[r²SCAN] RaSi7P10 (space group P1): electron density of states mass = 0.53 m_e, effective density of conduction states at 300 K = 9.8e+18 per cm³, distance to the next conduction band = 0.29 eV, hole mass = 1.4 m_e, hole density of states mass = 2.6 m_e, effective density of valence states at 300 K = 1.1e+20 per cm³
[r²SCAN+rVV10] SiSeS (space group Ima2): electron density of states mass = 1.5 m_e, effective density of conduction states at 300 K = 4.4e+19 per cm³, distance to the next conduction band = 1.13 eV, hole mass = 1.8 m_e, hole density of states mass = 3.3 m_e, effective density of valence states at 300 K = 1.5e+20 per cm³
[r²SCAN+U+rVV10] Pb3MnBr6Cl2 (space group C2/m): electron density of states mass = 0.62 m_e, effective density of conduction states at 300 K = 1.2e+19 per cm³, distance to the next conduction band of its spin = 0.05 eV, hole mass = 2.0 m_e, hole density of states mass = 3.7 m_e, effective density of valence states at 300 K = 1.8e+20 per cm³
[r²SCAN] AgF6GeLi (space group P-31c): electron density of states mass = 0.59 m_e, effective density of conduction states at 300 K = 1.1e+19 per cm³, distance to the next conduction band = 1.31 eV, hole mass = 5.5 m_e, hole density of states mass = 19 m_e, effective density of valence states at 300 K = 2.1e+21 per cm³
[r²SCAN] IrO4Rb (space group C2/c): electron density of states mass = 15 m_e, effective density of conduction states at 300 K = 1.5e+21 per cm³, distance to the next conduction band = 0.00 eV, hole mass = 2.2 m_e, hole density of states mass = 10 m_e, effective density of valence states at 300 K = 8.2e+20 per cm³
[r²SCAN] F3Ga (space group R-3c): electron density of states mass = 0.51 m_e, effective density of conduction states at 300 K = 9.2e+18 per cm³, hole mass = 8.6 m_e, hole density of states mass = 20 m_e, effective density of valence states at 300 K = 2.2e+21 per cm³, distance to the next valence band = 0.00 eV
[r²SCAN+rVV10] antiperovskite BiNSr3: electron density of states mass = 0.48 m_e, effective density of conduction states at 300 K = 8.5e+18 per cm³, distance to the next conduction band = 0.00 eV, hole mass = 0.40 m_e, hole density of states mass = 0.72 m_e, effective density of valence states at 300 K = 1.5e+19 per cm³
[r²SCAN] Al6Ca4O12Po (space group I-43m): electron density of states mass = 0.37 m_e, effective density of conduction states at 300 K = 5.7e+18 per cm³, distance to the next conduction band = 1.77 eV, hole mass = 12 m_e, hole density of states mass = 23 m_e, effective density of valence states at 300 K = 2.7e+21 per cm³
[r²SCAN] RbHPO3F (space group P21/c): electron density of states mass = 0.53 m_e, effective density of conduction states at 300 K = 9.7e+18 per cm³, distance to the next conduction band = 0.49 eV, hole mass = 21 m_e, hole density of states mass = 14 m_e, effective density of valence states at 300 K = 1.4e+21 per cm³
[r²SCAN] GeSe4Zn2 (space group I-4): electron density of states mass = 0.18 m_e, effective density of conduction states at 300 K = 1.9e+18 per cm³, distance to the next conduction band = 1.24 eV, hole mass = 0.63 m_e, hole density of states mass = 1.8 m_e, effective density of valence states at 300 K = 5.9e+19 per cm³
[r²SCAN+U] CoFLiO4P (space group P-1): electron density of states mass = 13 m_e, effective density of conduction states at 300 K = 1.2e+21 per cm³, distance to the next conduction band of its spin = 0.01 eV, hole mass = 4.1 m_e, hole density of states mass = 6.0 m_e, effective density of valence states at 300 K = 3.7e+20 per cm³
[r²SCAN+rVV10] C11H10Br2O2 (space group P-1): electron density of states mass = 6.4 m_e, effective density of conduction states at 300 K = 4.1e+20 per cm³, distance to the next conduction band = 0.10 eV, hole mass = 9.8 m_e, hole density of states mass = 9.3 m_e, effective density of valence states at 300 K = 7.1e+20 per cm³
[r²SCAN] Cu2F9LiRb3 (space group P-3m1): electron density of states mass = 11 m_e, effective density of conduction states at 300 K = 9e+20 per cm³, distance to the next conduction band of its spin = 0.00 eV, hole mass = 15 m_e, hole density of states mass = 9.0 m_e, effective density of valence states at 300 K = 6.7e+20 per cm³
[r²SCAN+rVV10] As2InNaRb2 (space group Ibam): electron density of states mass = 0.15 m_e, effective density of conduction states at 300 K = 1.5e+18 per cm³, distance to the next conduction band = 0.58 eV, hole mass = 1.1 m_e, hole density of states mass = 1.7 m_e, effective density of valence states at 300 K = 5.7e+19 per cm³
[r²SCAN+rVV10] ordered K1.5Li1.5As (space group R-3m): electron density of states mass = 0.22 m_e, effective density of conduction states at 300 K = 2.5e+18 per cm³, distance to the next conduction band = 0.91 eV, hole mass = 3.2 m_e, hole density of states mass = 12 m_e, effective density of valence states at 300 K = 1e+21 per cm³
[r²SCAN+U] SnV2WO8 (space group Cmmm): electron density of states mass = 0.89 m_e, effective density of conduction states at 300 K = 2.1e+19 per cm³, distance to the next conduction band of its spin = 0.38 eV, hole mass = 3.3 m_e, hole density of states mass = 3.7 m_e, effective density of valence states at 300 K = 1.8e+20 per cm³